Crystal & Symmetry & Functional & Result \\
\hline
Rh₃Te & P4/nmm, tetragonal & DFT (PBE) & mass density 9.20 g/cm³; E_hull (compound itself excluded from the hull) 58 meV atom⁻¹; cohesive energy 5.00 eV/atom; N(EF) 1.55 per eV per atom \\
KLaTiReO6 & C2/m & DFT (r2SCAN) & V/N 12 Å^3/atom \\